{"formula": "CaZrMn4Si4", "sg": "P4/mmm", "xc": "DFT (r2SCAN)", "d ln μ/d ln V of the magnetic moment μ": 0.93, "bulk modulus [GPa]": 127}
{"formula": "Nb3CaS6", "sg": "No. 182", "xc": "DFT (r2SCAN)", "bare conduction-electron plasma energy E_p [eV]": 2.12, "lowest of the three principal unscreened plasma energies [eV]": 0.93, "lowest plasmon excitation energy [eV]": 0.77, "interband threshold energy E_ib [eV]": 1.96, "photon-energy span of the clear window above the plasmon [eV]": 1.19, "total solar absorptance of an opaque surface [%]": 70}
{"formula": "PtPd6Si", "sg": "No. 148", "xc": "DFT (r2SCAN)", "ρλ along the worst axis [×10⁻¹⁶ Ω m²]": 17.0}
{"formula": "ScHBrCl", "sg": "No. 186", "xc": "r²SCAN+rVV10 shifted to the HSE06 gap", "refractive index extrapolated to infinite wavelength": 2.19, "optical dielectric constant": 4.78, "index of refraction at 589 nm": 2.28, "Δn (long-wavelength limit)": 0.139, "Δn(589 nm)": 0.178, "Abbe no.": 18}